Simulation summary

With r²SCAN, we obtain for TiCo3B2 (P6/mmm) a near-Fermi-level density of states (DOS, window half-width ≈ 0.2 eV) of 0.463 states/eV per atom, a spin polarization around the Fermi energy of 15.94 % and a largest atomic spin magnetic moment of 0.357 μB.